Relaxed structures from a DFT study of Fe on Ga's site at the perfect screw dislocation in GaAs (F-43m)

They can include metastable forms and reference structures, such as a clean host or a free molecule. Learned potentials proposed many of the starting structures, and made any amorphous part.

The defect in the dipole's cell (As288FeGa287, charge -1, net moment 4 μB), relaxed in r2SCAN:
576
Lattice="21.2493 -19.6576 2.0034 20.655 19.6576 -2.0062 0 0 16.0337" pbc="T T T"
Ga 30.108 10.231 -0.966
As 13.843 9.346 -0.75
As 27.778 9.462 -0.753
Ga 13.84 6.894 -0.679
As 25.47 6.178 -0.562
Ga 16.157 10.183 -0.598
Ga 23.126 10.26 -0.567
As 16.153 12.636 -0.564
Ga 25.43 13.558 -0.591
As 18.512 6.124 -0.506
Ga 20.824 6.964 -0.488
As 20.812 9.42 -0.53
As 23.115 12.717 -0.506
Ga 18.461 13.479 -0.473
Ga 18.542 3.671 -0.362
As 18.437 15.931 -0.327
Ga 20.734 16.784 -0.294
Ga 40.714 0.397 0.028
As 20.658 19.233 -0.029
Ga 5.786 0.484 0.114
Ga 30.031 0.513 0.265
As 25.699 -3.658 0.38
Ga 14.121 -2.954 0.382
As 5.686 2.924 0.387
Ga 28.016 -2.812 0.456
Ga 35.946 3.618 0.467
Ga 8.001 3.699 0.62
As 11.852 -3.881 0.695
As 33.66 2.742 0.702
As 8.009 6.165 0.732
As 30.407 -6.937 0.829
Ga 11.81 -6.297 0.777
Ga 31.293 6.952 0.918
As 10.336 9.406 0.977
As 31.291 9.413 0.989
As 9.459 -6.969 1.123
Ga 10.329 6.946 1.06
Ga 32.714 -6.118 1.187
As 28.946 6.248 1.221
Ga 12.667 10.185 1.203
As 32.702 -3.635 1.264
As 12.727 2.786 1.329
Ga 28.961 3.822 1.297
Ga 26.619 10.278 1.294
As 15.018 6.093 1.372
Ga 24.307 6.995 1.449
As 17.326 9.379 1.423
As 24.299 9.452 1.421
As 26.617 12.741 1.365
Ga 14.979 13.468 1.42
Ga 7.039 -2.767 1.53
Ga 15.031 3.635 1.519
As 21.994 6.154 1.524
Ga 17.334 6.924 1.474
Ga 19.639 10.218 1.475
As 19.626 12.672 1.525
Ga 21.935 13.514 1.523
As 4.739 -3.64 1.586
Ga 35.027 -2.855 1.566
As 26.667 2.904 1.58
As 10.711 -0.566 1.661
As 19.713 2.85 1.679
Ga 22.017 3.698 1.664
As 21.899 15.967 1.681
As 34.87 -0.408 1.861
Ga 12.945 0.371 1.917
Ga 26.619 0.435 1.896
As 17.503 -0.452 2.022
As 24.347 -0.396 1.979
Ga 2.278 0.438 2.006
Ga 19.797 0.403 1.966
Ga 37.193 0.368 2.02
As 6.956 -0.331 2.097
As 19.999 -16.809 2.301
Ga 22.3 -15.956 2.312
As 22.197 -3.691 2.284
Ga 17.57 -2.903 2.273
Ga 24.5 -2.836 2.318
As 22.281 -13.5 2.448
As 19.922 -6.986 2.442
Ga 22.232 -6.143 2.443
As 15.269 -3.751 2.404
As 37.168 2.817 2.403
Ga 4.529 3.731 2.409
Ga 17.623 -12.74 2.5
Ga 24.591 -12.662 2.518
As 17.62 -10.281 2.549
As 24.592 -10.203 2.546
Ga 19.932 -9.443 2.494
Ga 15.279 -6.205 2.542
As 15.312 -13.573 2.608
As 26.911 -6.902 2.6
As 29.271 -3.621 2.598
Ga 10.611 -2.913 2.614
Ga 26.905 -9.357 2.676
As 9.174 3.015 2.722
Ga 12.965 -9.476 2.767
As 12.968 -7.025 2.778
Ga 29.243 -6.088 2.774
Ga 32.488 3.672 2.753
Ga 30.052 0.605 2.871
As 32.472 6.13 2.866
Ga 30.113 10.248 3.046
Ga 9.074 0.61 3.068
As 11.523 6.111 3.133
As 33.919 -7.022 3.186
Ga 8.289 -6.1 3.191
Ga 11.523 3.644 3.228
Ga 31.577 -2.897 3.335
As 30.141 3.011 3.253
Ga 13.842 6.922 3.332
Ga 27.786 7.008 3.277
As 13.832 9.383 3.26
As 27.784 9.465 3.273
As 8.314 -3.628 3.364
As 25.47 6.186 3.449
Ga 16.153 10.196 3.407
Ga 23.124 10.251 3.442
As 16.143 12.651 3.438
Ga 25.427 13.548 3.41
As 36.215 -3.735 3.547
As 18.506 6.112 3.501
Ga 20.819 6.956 3.518
As 20.81 9.411 3.477
As 23.114 12.707 3.5
Ga 18.455 13.486 3.535
As 16.218 2.811 3.583
Ga 18.531 3.656 3.647
Ga 25.493 3.73 3.565
Ga 38.517 -2.899 3.695
Ga 3.542 -2.833 3.65
As 23.187 2.888 3.687
As 18.426 15.94 3.684
Ga 20.725 16.791 3.719
As 27.927 -0.326 3.875
As 3.385 -0.394 3.993
As 20.96 -0.423 3.994
As 38.459 -0.448 3.951
Ga 16.264 0.373 3.965
Ga 23.239 0.438 3.963
Ga 33.931 0.366 4.039
Ga 40.746 0.402 4.007
As 20.638 19.24 3.999
As 13.936 -0.481 4.069
Ga 5.651 0.44 4.077
As 23.477 -16.771 4.291
Ga 18.817 -15.999 4.338
As 18.737 -3.725 4.292
Ga 21.037 -2.872 4.259
As 31.684 -0.559 4.297
Ga 18.761 -6.179 4.441
As 25.695 -3.636 4.384
Ga 14.077 -2.926 4.39
Ga 27.999 -2.761 4.434
As 5.707 2.908 4.396
As 18.801 -13.54 4.482
As 25.76 -13.473 4.529
Ga 21.11 -12.697 4.462
As 21.105 -10.239 4.5
Ga 23.419 -9.398 4.534
As 16.453 -7.018 4.532
As 23.412 -6.94 4.472
Ga 35.978 3.63 4.468
Ga 16.457 -9.473 4.57
Ga 25.727 -6.095 4.559
Ga 14.144 -12.754 4.656
Ga 28.073 -12.651 4.697
As 14.146 -10.302 4.722
As 28.076 -10.199 4.702
As 11.743 -3.66 4.681
As 33.675 2.785 4.656
Ga 7.995 3.835 4.68
As 30.413 -6.964 4.843
Ga 11.758 -6.146 4.778
As 7.986 6.256 4.755
Ga 30.403 -9.417 4.93
Ga 31.282 6.951 4.925
As 10.339 9.415 4.988
As 31.286 9.411 4.999
As 9.45 -6.944 5.141
Ga 10.333 6.958 5.066
Ga 32.766 -6.288 5.189
As 28.963 6.163 5.241
Ga 12.666 10.187 5.247
As 32.808 -3.875 5.261
Ga 28.965 3.693 5.343
Ga 26.606 10.288 5.301
As 12.72 2.736 5.367
As 15.013 6.075 5.375
As 17.325 9.374 5.423
As 24.294 9.448 5.432
As 26.601 12.74 5.378
Ga 14.983 13.448 5.445
Ga 7.06 -2.809 5.504
Ga 15.028 3.61 5.534
As 21.988 6.156 5.533
Ga 17.329 6.916 5.48
Ga 24.301 6.99 5.46
Ga 19.639 10.216 5.48
As 19.631 12.672 5.527
Ga 21.942 13.518 5.527
As 4.746 -3.656 5.586
Ga 35.079 -2.948 5.578
As 26.645 2.923 5.587
Ga 9.039 0.557 5.674
As 19.711 2.851 5.685
Ga 22.016 3.702 5.668
As 21.913 15.973 5.681
As 35.139 -0.501 5.941
Ga 19.78 0.401 5.944
Ga 26.743 0.48 5.851
As 17.497 -0.46 5.97
As 6.831 -0.388 6.027
As 24.436 -0.379 5.98
Ga 37.381 0.373 6.023
Ga 12.85 0.33 6.132
Ga 2.276 0.438 6.054
As 20.006 -16.808 6.303
Ga 22.305 -15.96 6.315
As 22.209 -3.681 6.299
Ga 17.56 -2.908 6.268
Ga 24.514 -2.822 6.334
As 15.261 -3.759 6.385
As 37.193 2.809 6.401
Ga 4.527 3.729 6.391
As 22.285 -13.504 6.455
Ga 17.627 -12.735 6.511
Ga 24.595 -12.662 6.528
Ga 19.935 -9.438 6.506
As 19.927 -6.981 6.456
Ga 15.276 -6.213 6.537
Ga 22.239 -6.137 6.455
As 15.315 -13.566 6.624
As 17.623 -10.276 6.562
As 24.588 -10.208 6.554
As 26.9 -6.927 6.602
As 29.225 -3.65 6.576
Ga 12.96 -9.479 6.742
Ga 26.907 -9.383 6.678
As 12.958 -7.024 6.726
As 9.168 2.87 6.654
Ga 29.222 -6.106 6.773
Ga 10.609 -3.014 6.829
Ga 32.441 3.635 6.79
As 31.648 -0.586 6.893
As 32.459 6.104 6.864
Ga 31.567 -3.011 7.148
As 10.695 -0.588 7.084
As 11.507 6.103 7.136
Ga 30.106 10.236 7.056
Ga 8.268 -6.107 7.214
Ga 11.478 3.642 7.203
As 33.914 -7.021 7.259
As 30.124 2.873 7.331
Ga 13.839 6.891 7.338
Ga 27.776 7.017 7.252
As 13.843 9.343 7.266
As 27.776 9.465 7.266
As 8.271 -3.649 7.405
Ga 16.158 10.176 7.415
As 16.157 12.628 7.448
Ga 25.43 13.557 7.427
As 18.512 6.124 7.511
As 25.468 6.18 7.456
Ga 20.824 6.964 7.53
As 20.812 9.419 7.487
Ga 23.126 10.259 7.451
As 23.115 12.717 7.511
Ga 18.463 13.474 7.542
As 36.216 -3.76 7.594
As 16.242 2.818 7.6
Ga 25.488 3.724 7.601
Ga 38.514 -2.908 7.718
Ga 3.56 -2.826 7.651
As 23.179 2.888 7.693
Ga 18.542 3.672 7.655
As 18.441 15.927 7.69
Ga 20.738 16.782 7.722
Ga 33.803 0.32 7.863
Ga 23.229 0.436 7.937
As 38.452 -0.462 8.024
As 3.486 -0.383 8.008
As 20.932 -0.419 7.988
As 27.781 -0.392 7.951
Ga 16.428 0.382 7.97
Ga 40.73 0.399 8.047
As 20.661 19.231 7.992
As 14.186 -0.503 8.057
Ga 5.787 0.483 8.131
As 23.472 -16.768 8.305
Ga 18.833 -15.993 8.346
As 18.721 -3.72 8.297
Ga 21.024 -2.868 8.263
Ga 29.99 0.556 8.304
Ga 18.75 -6.176 8.448
As 25.698 -3.657 8.396
Ga 14.122 -2.953 8.4
As 5.685 2.923 8.405
As 18.806 -13.539 8.488
As 25.762 -13.472 8.541
Ga 21.115 -12.698 8.468
As 21.106 -10.243 8.508
Ga 23.418 -9.403 8.543
As 16.439 -7.015 8.541
As 23.409 -6.948 8.482
Ga 28.014 -2.812 8.477
Ga 35.976 3.599 8.463
Ga 16.445 -9.473 8.58
Ga 25.724 -6.11 8.567
As 33.668 2.727 8.637
Ga 8.001 3.697 8.637
Ga 14.129 -12.75 8.665
Ga 28.069 -12.63 8.742
As 14.124 -10.284 8.73
As 28.075 -10.182 8.728
As 11.853 -3.88 8.713
As 8.007 6.162 8.749
As 30.404 -6.947 8.847
Ga 11.81 -6.296 8.796
Ga 30.409 -9.408 8.942
Ga 31.291 6.947 8.936
As 10.334 9.401 8.995
As 31.292 9.409 9.008
As 9.459 -6.966 9.144
Ga 10.328 6.942 9.077
Ga 32.713 -6.145 9.206
As 28.942 6.251 9.237
Ga 12.666 10.177 9.222
As 32.698 -3.666 9.292
As 12.726 2.786 9.347
Ga 28.959 3.828 9.311
Ga 26.618 10.278 9.313
As 15.018 6.093 9.39
As 17.325 9.379 9.441
As 24.298 9.452 9.439
As 26.616 12.741 9.384
Ga 14.983 13.443 9.437
Ga 7.039 -2.767 9.548
Ga 15.031 3.635 9.536
As 21.993 6.154 9.542
Ga 17.334 6.924 9.492
Ga 24.307 6.995 9.468
Ga 19.638 10.217 9.492
As 19.625 12.671 9.543
Ga 21.934 13.514 9.54
As 4.739 -3.64 9.604
Ga 35.034 -2.928 9.59
As 26.667 2.903 9.594
As 10.711 -0.566 9.678
As 19.713 2.851 9.697
Ga 22.017 3.698 9.683
As 21.898 15.966 9.699
As 34.886 -0.49 9.925
Ga 12.945 0.371 9.935
Ga 26.609 0.433 9.907
As 17.503 -0.452 10.04
As 24.339 -0.398 9.994
Ga 2.28 0.437 10.025
Ga 19.797 0.403 9.985
Ga 37.21 0.364 10.029
As 6.957 -0.332 10.115
As 20.004 -16.809 10.318
Ga 22.304 -15.956 10.33
As 22.195 -3.693 10.3
Ga 17.57 -2.904 10.291
Ga 24.497 -2.838 10.335
As 15.269 -3.752 10.421
As 37.16 2.806 10.421
Ga 4.528 3.73 10.427
As 22.281 -13.501 10.466
Ga 17.62 -12.749 10.517
Ga 24.591 -12.663 10.536
Ga 19.929 -9.447 10.511
As 19.92 -6.99 10.459
Ga 22.23 -6.146 10.46
As 15.306 -13.59 10.619
As 17.617 -10.289 10.565
As 24.59 -10.205 10.563
As 26.907 -6.907 10.617
Ga 15.279 -6.206 10.559
As 29.262 -3.632 10.611
Ga 10.61 -2.912 10.632
Ga 26.903 -9.361 10.693
As 9.174 3.015 10.739
Ga 12.965 -9.479 10.785
As 12.968 -7.028 10.795
Ga 29.238 -6.097 10.792
Ga 32.484 3.62 10.79
Ga 30.037 0.597 10.889
As 32.477 6.091 10.868
Ga 9.074 0.61 11.086
Ga 30.114 10.244 11.064
As 33.918 -7.033 11.208
Ga 8.288 -6.099 11.211
Ga 11.523 3.644 11.245
As 11.522 6.111 11.151
As 30.129 3 11.268
Ga 27.786 7.005 11.298
As 13.831 9.382 11.28
As 27.785 9.463 11.29
As 8.314 -3.627 11.383
Ga 31.563 -2.911 11.353
Ga 13.841 6.922 11.35
Ga 16.152 10.194 11.427
Ga 25.426 13.548 11.427
As 18.505 6.113 11.519
As 25.471 6.184 11.466
Ga 20.818 6.956 11.536
As 20.809 9.412 11.495
Ga 23.123 10.252 11.46
As 16.142 12.648 11.463
As 23.113 12.707 11.517
As 36.224 -3.77 11.569
As 16.218 2.811 11.601
Ga 25.496 3.728 11.584
Ga 18.453 13.486 11.553
Ga 38.518 -2.907 11.71
Ga 3.542 -2.834 11.668
As 23.189 2.887 11.705
Ga 18.531 3.657 11.665
As 18.422 15.939 11.704
Ga 20.721 16.79 11.736
As 27.914 -0.335 11.884
As 38.447 -0.459 11.973
As 3.385 -0.395 12.012
As 20.961 -0.424 12.012
Ga 16.265 0.373 11.983
Ga 23.241 0.437 11.983
Ga 40.736 0.396 12.023
As 20.632 19.239 12.015
As 13.936 -0.481 12.086
Ga 33.896 0.322 12.099
Ga 5.651 0.44 12.095
As 23.475 -16.772 12.311
As 18.736 -3.727 12.309
Ga 21.037 -2.873 12.277
As 31.641 -0.586 12.297
Ga 18.815 -16.007 12.356
As 25.69 -3.64 12.399
Ga 14.077 -2.926 12.407
As 5.707 2.908 12.414
As 18.795 -13.548 12.499
As 25.758 -13.474 12.546
Ga 21.106 -12.702 12.479
As 21.101 -10.244 12.518
As 16.451 -7.024 12.548
As 23.408 -6.944 12.489
Ga 18.759 -6.182 12.458
Ga 27.995 -2.771 12.452
Ga 35.971 3.614 12.5
Ga 16.454 -9.48 12.587
Ga 23.415 -9.401 12.551
Ga 25.724 -6.098 12.576
Ga 14.144 -12.77 12.672
Ga 28.072 -12.654 12.715
As 14.144 -10.315 12.738
As 28.074 -10.203 12.719
As 11.743 -3.662 12.698
As 33.674 2.753 12.694
Ga 7.995 3.835 12.697
Ga 11.758 -6.148 12.795
As 7.986 6.257 12.773
Ga 30.4 -9.42 12.947
As 30.409 -6.969 12.86
Ga 31.289 6.928 12.939
As 10.338 9.416 13.006
As 31.289 9.394 13.01
Ga 10.333 6.96 13.084
As 9.451 -6.947 13.158
Ga 32.76 -6.289 13.206
As 32.804 -3.881 13.274
As 28.966 6.154 13.258
Ga 12.665 10.193 13.265
Ga 26.606 10.287 13.319
As 12.72 2.736 13.385
Ga 28.97 3.684 13.375
As 15.013 6.075 13.393
As 17.324 9.376 13.444
As 24.294 9.447 13.448
As 26.6 12.74 13.394
Ga 7.059 -2.809 13.521
As 21.989 6.155 13.55
Ga 17.329 6.918 13.499
Ga 24.302 6.989 13.478
Ga 19.638 10.218 13.498
As 19.629 12.674 13.545
Ga 14.979 13.459 13.468
Ga 21.94 13.519 13.545
As 4.746 -3.656 13.604
Ga 35.081 -2.95 13.579
As 26.648 2.918 13.605
Ga 15.028 3.611 13.552
Ga 9.039 0.557 13.692
As 19.712 2.85 13.701
Ga 22.017 3.701 13.686
As 21.91 15.975 13.699
Ga 26.752 0.476 13.873
As 17.498 -0.461 13.987
As 35.089 -0.548 14.002
As 6.831 -0.388 14.045
As 24.442 -0.381 14
Ga 37.322 0.343 14.04
Ga 19.782 0.4 13.962
Ga 12.85 0.331 14.149
Ga 2.27 0.437 14.07
As 19.995 -16.814 14.326
Ga 22.297 -15.965 14.334
As 22.209 -3.683 14.317
Ga 17.56 -2.909 14.285
As 15.261 -3.761 14.402
Ga 24.514 -2.825 14.352
As 37.168 2.79 14.438
Ga 4.525 3.73 14.408
As 22.281 -13.508 14.472
Ga 17.621 -12.742 14.53
Ga 24.592 -12.665 14.545
Ga 19.932 -9.441 14.524
As 19.926 -6.984 14.473
Ga 22.237 -6.139 14.472
As 15.31 -13.579 14.643
As 17.62 -10.282 14.579
As 24.586 -10.211 14.57
As 26.898 -6.93 14.618
Ga 15.275 -6.215 14.553
As 29.221 -3.654 14.586
Ga 26.904 -9.386 14.695
As 12.958 -7.028 14.741
As 9.169 2.871 14.671
Ga 12.96 -9.485 14.757
Ga 29.218 -6.106 14.788
Ga 10.608 -3.014 14.845
As 31.712 -0.574 14.878
Ga 32.45 3.613 14.858
As 32.462 6.092 14.885
Ga 31.556 -2.979 15.146
As 10.695 -0.588 15.101
Ga 8.268 -6.108 15.23
Ga 11.479 3.643 15.22
As 11.508 6.105 15.153
As 33.912 -7.015 15.278
Ga 27.78 7.013 15.271
As 8.271 -3.65 15.421
As 30.126 2.856 15.36
As 36.205 -3.752 15.615
As 16.242 2.818 15.616
Ga 25.49 3.721 15.618
Ga 38.502 -2.904 15.737
Ga 3.558 -2.826 15.668
As 23.18 2.886 15.71
Fe 33.745 0.407 15.855
As 38.436 -0.459 16.04
As 3.483 -0.382 16.023
As 20.936 -0.419 16.005
As 27.793 -0.391 15.977
Ga 16.427 0.381 15.986
Ga 23.234 0.435 15.956
As 14.186 -0.503 16.073
As 23.469 -16.769 16.322
As 18.722 -3.72 16.314
Ga 21.025 -2.868 16.28
Ga 18.808 -16.005 16.369
As 18.801 -13.547 16.507
Ga 21.109 -12.703 16.485
As 21.104 -10.246 16.525
As 23.409 -6.95 16.499
Ga 18.75 -6.176 16.465
As 25.762 -13.471 16.557
Ga 16.444 -9.473 16.597
Ga 23.417 -9.404 16.56
As 16.439 -7.015 16.558
Ga 25.724 -6.111 16.583
Ga 14.128 -12.752 16.686
As 14.123 -10.285 16.746
As 28.077 -10.179 16.745
Ga 28.069 -12.628 16.759
Ga 30.41 -9.4 16.959
